First-principles data

- GaN, W_i, charge +2, spin 1, about Cs symmetry, nucleus: Ga with 4 N at 1.89 to 2.05 Å and 1 Ga at 2.62 Å, 3.25 Å from the atom with the most spin, mean of 2 alike: HSE06 (remark: the isotropic part lacks core polarization) isotropic ⁶⁹Ga hyperfine coupling a 32.8 MHz, axial ⁶⁹Ga hyperfine coupling b (A∥ = a + 2b) 1.56 MHz
- β-Ga2O3 [C2/m], (Li_Ga–Al_Ga) defect complex, charge -1, spin 1/2, on the Ga site with 4 O at a mean 1.84 Å and the Ga site with 6 O at a mean 2.00 Å, about C1 symmetry, nucleus: Ga with 4 O at 1.83 to 1.86 Å, 4.27 Å from the atom with the most spin: r2SCAN on HSE06 geometries (remark: the isotropic part lacks core polarization; in a test radical the isotropic part was over 25% off the all-electron value) isotropic ⁶⁹Ga hyperfine coupling a -4.66 MHz, axial ⁶⁹Ga hyperfine coupling b (A∥ = a + 2b) 0.23 MHz